Computed values

According to PET-MAD, Ba2Ta2O7 [Cmcm] (temperature: 1600) has a CTE anisotropy Δα (max − min over a, b and c) between 300 K and 1600 K, from MD using a universal MLIP of 27.5 ppm/K.

According to PET-MAD, sanmartinite (zinc tungstate) (temperature: 1600) has a CTE anisotropy Δα (max − min over a, b and c) between 300 K and 1600 K, from MD using a universal MLIP of 9.0 ppm/K.

At the PET-MAD level, Ir3Si [I4/mcm] (temperature: 1600) shows a CTE anisotropy Δα (max − min over a, b and c) between 300 K and 1600 K, from MD using a universal MLIP of 1.7 ppm/K.